| Formula | Space group | Case | Functional | Average outward relaxation of the first-neighbor shell around the defect [Å] | Largest displacement magnitude among host-lattice atoms [Å] |
|---|---|---|---|---|---|
| Mg2Sb2Zn | P3m1, #156 | neutral Zn vacancy, 45-site supercell | r²SCAN | -0.010 | 0.220 |
| CsO6Te2 | Fd-3m, #227 | neutral O vacancy, 36-site supercell | r²SCAN | -0.047 | 0.130 |
| Sn3Ge2Si7 | P3m1 | neutral Sn vacancy (site 3 of 3), 48-atom cell | r²SCAN | -0.794 | 2.682 |
| ordered Ga0.125Al0.875P | P3m1, #156 | neutral P vacancy (site 4 of 8), 64-site supercell | r²SCAN | -0.158 | 0.380 |
| NbCrNi14 | P4/mmm | neutral Nb-on-Ni antisite (site 5 of 5), 32-atom cell | GGA-PBEsol | 0.052 | 0.130 |
| MgHf12In3 | P4/mmm | neutral In-on-Hf antisite (site 2 of 5), 32-atom cell | r²SCAN | -0.009 | 0.045 |
| Al2Ga5P7 | R3m, #160 | neutral P vacancy (site 3 of 7), 42-site supercell | r²SCAN | -0.190 | 0.311 |
| ScSiZr | P-62m, #189 | neutral antisite Zr on the Si sublattice (next to 6 Sc and 3 Zr), 27-site supercell | r²SCAN | 0.068 | 0.139 |
| ordered Hf0.5Ti1.5Ga | Pmc21, #26 | neutral Ga vacancy (next to 1 Hf and 8 Ti), 24-site supercell | r²SCAN | -0.122 | 0.579 |
| Hf3S5Se5Sn2 | P3m1, #156 | neutral Se vacancy (site 3 of 5), 45-site supercell | r2SCAN+rVV10 | 0.357 | 0.377 |
| Ge2SbSe3Y6 | P-1, #2 | neutral antisite Sb on the Y sublattice (next to 1 Ge, 2 Sb and 3 Se), 36-site supercell | r²SCAN | 0.069 | 0.159 |
| Ru3Ta2 | I4/mmm, #139 | neutral Ta vacancy, 25-site supercell | r²SCAN | -0.030 | 0.097 |
| Pb4SSe3 | P21/m | neutral S vacancy, 32-atom cell | HSE | -0.076 | 0.334 |
| PtSeTe | C2/m, #12 | neutral Se vacancy, 36-site supercell | GGA-PBEsol | 0.065 | 0.174 |
| ordered Cd0.375Zn0.625Se | Pmm2, #25 | neutral antisite Zn on the Cd sublattice (site 2 of 3), 32-site supercell | r²SCAN | -0.165 | 0.175 |
| AuLaOS | Cmme, #67 | neutral O vacancy, 32-site supercell | r²SCAN | 0.106 | 0.113 |
| ordered AgTe0.5S0.5 | Cmc21, #36 | neutral Ag vacancy (next to 3 Ag, 1 S and 2 Te), 32-site supercell | r²SCAN | -0.089 | 0.198 |
| Sc6ZnAl5 | Cmmm | neutral Al vacancy (site 3 of 3), 36-atom cell | r²SCAN | -0.124 | 0.180 |
| FeK2O6Ti | P4mm, #99 | neutral O vacancy (next to 1 Fe), 40-site supercell | r²SCAN | 0.877 | 0.877 |
| ordered Ga0.8Al0.2As | Cm, #8 | neutral antisite As on the Ga sublattice (site 4 of 4), 30-site supercell | r²SCAN | 0.143 | 0.185 |
| AgPd2Y5 | Fmmm, #69 | neutral Pd vacancy, 32-site supercell | r²SCAN | 0.008 | 0.056 |
| Ga4Al2P3As3 | Pm | neutral Al-on-Ga antisite (next to 2 As and 2 P), 24-atom cell | r²SCAN | -0.003 | 0.006 |
| Hf4Ru5Zn | P4/mmm, #123 | neutral antisite Ru on the Zn sublattice, 40-site supercell | r²SCAN | 0.002 | 0.033 |
| S4Se2Zr3 | P-3m1, #164 | neutral S vacancy (site 1 of 2), 36-site supercell | r2SCAN+D3(BJ) | 0.082 | 0.082 |